Calculated properties

We ran r2SCAN on a Hf atom (bonded to 6 O at 2.06 to 2.19 Å; 2.6 Å from the defect's centre; 2.9 Å into the monoclinic HfO2(010) from the electrode's outer plane) at interstitial H (2.2 Å into the monoclinic HfO2(010) from the electrode's outer plane) in a stack of monoclinic HfO₂(010) slab contacted on both sides by TiN(001), with a surplus of 3.7 O atoms nm⁻² (remark: one small model of the interface) and found that its ground-state net Bader charge on the hafnium atom is 2.73 e and its number of electrons gained by the core-ionized atom in bands within ~1 eV of EF is 0.36.